1. FeIr4Zn2Sn in P4/mmm: DFT-r2SCAN total magnetic moment per atom 0.6 μ_B/atom
2. rhombohedral PaLa$_3$Rb$_3$S$_8$ in R$\bar{3}$m: r²SCAN+rVV10 average electron effective mass 1.20 m_0
3. orthorhombic ScMnTlSe$_3$ in Cmcm: r²SCAN+rVV10 4p-projected electron count per Se site in the occupied bands 4.8, Se 4p-band center vs. VBM (occupied states) -2.47 eV
4. tetragonal InCu$_3$S$_4$ in I$\bar{4}$2m: DFT-r2SCAN Cu 3d projected DOS at the Fermi level (states/eV per Cu atom) 0.82, In 5s projected DOS at the Fermi level (states/eV per In atom) 0.016, In 5p projected DOS at the Fermi level (states/eV per In atom) 0.069, S 3p projected DOS at the Fermi level (states/eV per S atom) 0.76
5. monoclinic K$_3$GeTe$_3$ in C2/c: r²SCAN+rVV10 average Bader volume of K 23.6 Å³, average Bader volume of Ge 20.2 Å³, average Bader volume of Te 55.0 Å³
6. triclinic C$_{12}$H$_{10}$N$_2$S$_6$ in P$\bar{1}$: r²SCAN+rVV10 shifted to the HSE06 gap RI (long-wavelength limit) 2.02, high-frequency relative permittivity 4.08, RI at 589 nm 2.02, optical anisotropy Δn in the long-wavelength limit 0.455, birefringence value (Δn) at λ = 589 nm 0.637, optical absorption edge at 1 μm⁻¹ (direct transitions only) 1.39 eV
7. orthorhombic AuFr$_4$Cl$_3$ in Cmmm: r²SCAN+rVV10 electron density-of-states effective mass 0.99 m_0, N$_C$ (300 K) 2.5e+19 cm⁻³, energy difference between the first and second conduction bands 0.59 eV, hole effective mass 3.0 m_0, density-of-states mass m$_d$* for holes 3.7 m_0, effective DOS N$_v$ (T = 300 K) 1.8e+20 cm⁻³
8. orthorhombic Pt$_2$PdRb$_2$S$_4$ in Fmmm: r²SCAN+rVV10 shifted to the HSE06 gap computed E$_{onset}$ − E$_g$ 0.01 eV, optical absorption edge at 10 μm⁻¹ (direct transitions only) 2.87 eV, direct-transition absorption coefficient α(589 nm) 3.8 per μm, limiting efficiency of a 0.5-micrometre-thick solar cell based on the direct absorption spectrum 25.8 %